Compound & Space group & System & Method & Result \\
\hline
Bi2PoS2 & P2_1/c, no. 14 & - & hybrid DFT (HSE06) & calculated bandgap 1.1 eV \\
scheelite-type F4SrZn & - & - & r2SCAN0 & formation energy from the elements -3.5 eV atom⁻¹ \\
CuRbSe2 & P4/mbm, no. 127 & - & DFT (r2SCAN) & net spin moment 0.0 Bohr magnetons per atom \\
CdLi2Si & R-3m, no. 166 & - & DFT (r2SCAN) & formation energy from the elements -0.2 eV atom⁻¹ \\
AsNiY & P-62m, no. 189 & - & DFT (r2SCAN) & net spin moment 0.0 Bohr magnetons per atom \\
Cd(OH)2 & Cm & - & hybrid DFT (HSE06) & calculated minimum direct energy gap 3.55 eV \\
B3LuO6 & P6_3/mmc, no. 194 & - & DFT (PBE) & ρ 3.26 g/cc; E_coh 6.85 eV atom⁻¹ \\
Rb2S2Te & Pmmn, no. 59 & - & r2SCAN+rVV10 & net spin moment 0.0 Bohr magnetons per atom \\
CsLaAl4Si4 & P-3m1 & - & DFT (r2SCAN) & mean atomic volume 24 Å³ per atom \\
alpha-zirconium diiodide & P2_1/m, no. 11 & - & r2SCAN+rVV10 & net spin moment 0.0 Bohr magnetons per atom \\
W3MoO8 & P1 & no spin & DFT (r2SCAN) & compression modulus 266 GPa \\
BaO8Sr3 & Cmmm, no. 65 & - & hybrid DFT (HSE06) & calculated bandgap 4.4 eV \\
Ca2Ge3Pd & P6/mmm, no. 191 & - & DFT (PBE) & ρ 5.00 g/cc; energy above the convex hull of competing phases -35 meV atom⁻¹; E_coh 3.80 eV atom⁻¹; Fermi-level density of states 0.24 per eV per atom \\
Hg5S6W3 & P31m, no. 157 & - & r2SCAN+rVV10 & shear modulus 18 GPa; elastic modulus 47 GPa \\
CrTi2O6 & C2/c & - & DFT (PBE) & mean atomic volume 11 Å³ per atom \\
BeF4Fe & Cmcm, no. 63 & - & DFT (PBE) & mean atomic volume 12 Å³ per atom \\